Simulation summary

SrAg2Si2 in I4/mmm, tetragonal by MS-PBEl => DOS near E_F (about ±0.2 eV) 0.288 states/eV per atom
Fr2CuAgO4 in Amm2, orthorhombic by DFT-HSE06 => calculated energy band gap 2.89 eV